First-principles data

PtS2 (space group P-3m1) (-1.5% uniaxial strain along [11-20]) was studied in PBE+D3(BJ), where its lowest zone-center optical phonon frequency (negative if imaginary) equals 293.9 1/cm.

Within PET-MAD-S 1.6+D3(BJ) (machine-learned potential), GaAl2As3 (space group P3m1) (-2.4% biaxial strain in the (0001) plane) is found to have a lowest zone-center optical phonon frequency (negative if imaginary) of 62.00 1/cm.

Sr2HfPbO6 (space group P4/mmm, no. 123) was studied in SevenNet-0 (machine-learned potential), where its lowest zone-center optical phonon frequency (negative if imaginary) equals -88.57 1/cm.

In the lab, Al2O3 (phase not stated) shows an electronic permittivity of 3.05. Al2O3 (space group R-3) was studied in DFT-PBEsol, where its lowest zone-center optical phonon frequency (negative if imaginary) equals 277.3 1/cm and its average high-frequency dielectric constant equals 3.161.